First-principles data

At the DFT-r2SCAN level, neutral interstitial As (As<sub>i</sub>) in In<sub>2</sub>AlAs<sub>3</sub> (P2<sub>1</sub>) (48-atom simulation cell) shows a maximum displacement of a host atom from its unrelaxed position of 0.997 Å.

At the r²SCAN+D3(BJ) level, a nanosheet of MgI<sub>2</sub> (P3m1) (thickness of 2 layers) shows a conduction band minimum below the vacuum level of 2.53 eV.

At the DFT-r2SCAN level, the (10-10) surface of Ca2Au6Sb (P-3m1) (5.5 Å film) shows an avg. NN distance r<sub>NN</sub> of 2.770 Å, a film thickness (nucleus to nucleus) of 3.564 Å and a minimum interatomic distance of 2.680 Å.

At the DFT-PBEsol level, an Ag atom occupying a Cu lattice site (Ag<sub>Cu</sub>) (next to 3 Co and 9 Cu) in CoNi<sub>4</sub>Cu<sub>3</sub> (P3m1) (dopant: Ag, 16.7%) shows a unit cell dimension a of 2.504 Å, a unit-cell edge length c of 16.41 Å, a doped-site bond distance d<sub>avg</sub>, averaged over the 12 nearest neighbours of 2.631 Å and a lattice volume change on a per-atom basis of 3.803 %.

At the r²SCAN+SOC level, the (110) surface of MgSc3Au2 (P4/mmm) (9.7 Å film) shows a work function of 3.83 eV.

According to DFT-PBEsol, the (110) surface of SnTe3 (P4/nmm) (9.3 Å film) has an avg. NN distance r<sub>NN</sub> of 2.985 Å, a film thickness (nucleus to nucleus) of 6.189 Å and a minimum interatomic distance of 2.947 Å.

At the DFT-r2SCAN level, a Co atom occupying an Au lattice site (Co<sub>Au</sub>) in AuTlS<sub>2</sub> (P4/mbm) (on 1 of 8 sublattice sites) shows a ΔE<sub>sub</sub> of -0.35 eV.

According to optB86b-vdW+U+SOC, a Mn atom occupying an Ag lattice site (Mn<sub>Ag</sub>) in LaAgO (P4/nmm) (on 1 of 8 sublattice sites) (remark: doubtful: the moment doesn't fit the electron count, so bands are partly filled on this k-mesh) has a total spin moment per cell of 5.152 μ_B, a largest single-site spin moment (m<sub>max</sub>) of 4.575 μ_B and a maximum magnitude of the site-projected orbital moment of 0.001 μ_B.